Calculated properties

Formula & Space group & Case & Theory & Result & experiment \\
\hline
Ag$_2$Cd$_2$I$_{12}$Mg$_3$ & P2/m & (001) slab & r2SCAN meta-GGA & ionization energy 6.50 eV & - \\
GeAs & P63/mmc & - & r2SCAN meta-GGA & density 4.81 g/cm³; energy above competing phases 18 meV/atom; cohesive energy 3.42 eV/atom & GeAs (tetragonal high-pressure phase (distorted NaCl), quenched, I4mm): density = 6.1 g/cm³ (X-ray density) \\